{"compound": "ordered Na2Mg0.5Cd0.5", "space_group": "I422, No. 97", "method": "DFT (LDA)", "density of states within about 0.2 eV of the Fermi energy [states/eV per atom]": 0.468}